First-principles data

## Sc₄In₂O₉ (P3̄c1, no. 165)
the Bethe-Salpeter equation (on r2SCAN's bands) results
binding energy of the lowest singlet exciton by the Bethe-Salpeter equation: 0.344 eV
height of the lowest singlet exciton above the lowest triplet: 75.0 meV
best-polarised oscillator strength of the first bright exciton: 4.2 per nm³
total oscillator strength of the first bright exciton: 2.769 per nm³
separation of the lowest singlet from the first that isn't dark: 0.000 meV
height of the first bright exciton above the lowest singlet: 95 meV

## Nd4Al2O9 (P21/c)
the Bethe-Salpeter equation (on r2SCAN's bands) results
binding energy of the lowest singlet exciton by the Bethe-Salpeter equation: 0.520 eV
height of the lowest singlet exciton above the lowest triplet: 50.5 meV
separation of the lowest singlet from the first that isn't dark: 132 meV
height of the first bright exciton above the lowest singlet: 132 meV

## NaSi2N3 (Cmc21)
the Bethe-Salpeter equation (on r2SCAN's bands) results
binding energy of the lowest singlet exciton by the Bethe-Salpeter equation: 0.367 eV
separation of the lowest singlet from the first that isn't dark: 0.000 meV

## cesium hexafluorobromate(V) (R3̄, no. 148)
the Bethe-Salpeter equation (on r2SCAN's bands) results
binding energy of the lowest singlet exciton by the Bethe-Salpeter equation: 2.798 eV
height of the lowest singlet exciton above the lowest triplet: 1739.1 meV
best-polarised oscillator strength of the first bright exciton: 2.1 per nm³
total oscillator strength of the first bright exciton: 1.40 per nm³
separation of the lowest singlet from the first that isn't dark: 0.000 meV
height of the first bright exciton above the lowest singlet: 0.000 meV

## cubic spinel zinc gallium oxide
the Bethe-Salpeter equation (on r2SCAN's bands) results
binding energy of the lowest singlet exciton by the Bethe-Salpeter equation: 0.240 eV
height of the lowest singlet exciton above the lowest triplet: 19.2 meV
best-polarised oscillator strength of the first bright exciton: 1.6 per nm³
total oscillator strength of the first bright exciton: 1.57 per nm³
separation of the lowest singlet from the first that isn't dark: 0.000 meV
height of the first bright exciton above the lowest singlet: 0.000 meV

## BaSrZnWO6 (F-43m), gap: HSE06
the Bethe-Salpeter equation (on r2SCAN's bands) results
binding energy of the lowest singlet exciton by the Bethe-Salpeter equation: 1.095 eV
height of the first bright exciton above the lowest singlet: 351 meV
separation of the lowest singlet from the first that isn't dark: 197 meV
total oscillator strength of the first bright exciton: 2.23 per nm³
best-polarised oscillator strength of the first bright exciton: 2.2 per nm³
height of the lowest singlet exciton above the lowest triplet: 357.5 meV

## CaZn₂F₆ (P3̄1m, no. 162)
the Bethe-Salpeter equation (on r2SCAN's bands) results
binding energy of the lowest singlet exciton by the Bethe-Salpeter equation: 2.000 eV
height of the lowest singlet exciton above the lowest triplet: 349.9 meV
best-polarised oscillator strength of the first bright exciton: 0.2 per nm³
total oscillator strength of the first bright exciton: 0.13 per nm³
separation of the lowest singlet from the first that isn't dark: 264 meV
height of the first bright exciton above the lowest singlet: 264 meV